r2SCAN+rVV10 run on atomic N adsorbed on AlN(10-10), with one F on each top Al and one H on each top N, surface coverage 1.08 /nm² (remark: a bond of the surface opens) finished: shortest bond from adsorbate N to surface Al = 1.92 Å, shortest adsorbate N–surface N bond length = 1.39 Å